1. CaZrNbVO₈ (I-4m2): HSE06 (remark: doubtful: it includes the strain energy of another functional's geometry) energy of mixing from CaZrV2O8 and CaZrNb2O8 in the I-4m2 structure -14.90 meV/atom